ZrNi2Si2 [I4/mmm], substitutional Sb on the Si site, 1/10 substitution | r2SCAN meta-GGA | D(E) averaged from about 0.4 eV below to about 0.4 eV above EF 0.543 states/eV per atom
CoB [Cmcm] | optPBE-vdW | D(E) averaged from about 0.4 eV below to about 0.4 eV above EF 0.498 states/eV per atom
U2Co2Al [P4/mbm] | r2SCAN meta-GGA | D(E) averaged from about 0.4 eV below to about 0.4 eV above EF 1.890 states/eV per atom
Ca2CuZn4Si3 [C222], substitutional Sb on the Si site (4-fold site), 1/9 substitution | GGA-PBEsol | D(E) averaged from about 0.4 eV below to about 0.4 eV above EF 0.251 states/eV per atom